Calculated properties

FeBr2 (iron bromide), two-dimensional crystal, same cell size and shape as FeCl2
functional: LDA
electron work function: 5.3 eV